Calculated properties

[RPBE on rescaled r2SCAN geometries] an extra C atom in amorphous Ta50N32O18, in one cell, at the highest saddle of the easiest endless path, with nearby atoms Ta 2.02, Ta 2.03, Ta 2.16, Ta 2.20 Å away, without zero-point energy (remark: not checked against measurements; a cell of the glass isn't fully settled; the settled glass's own saddles weren't calculated, which makes the barrier unsure; a most stable site has a host atom moved to another place, and a lower one may have been missed; for H in metallic glasses such barriers are mostly above the measured ones; a learned potential made the glass): diffusion activation energy ED = 3.09 eV
[r²SCAN] one chlorine atom introduced into the amorphous Ti35Al15N50 structure, average over simulation cells, zero-point energy not included (remark: not checked against measurements; the glass itself settled at a site, which makes this unsure; the glass itself settled at a saddle, which makes this unsure; a cell of the glass isn't fully settled; the settled glass's own saddles weren't calculated, which makes the barrier unsure; a most stable site has a host atom moved to another place, and a lower one may have been missed; one hop may have a higher saddle; an unconverged hop may be higher; leaves out a cell with no converged saddle; for H in metallic glasses such barriers are mostly above the measured ones; a learned potential made the glass): diffusion activation energy ED = 4.14 eV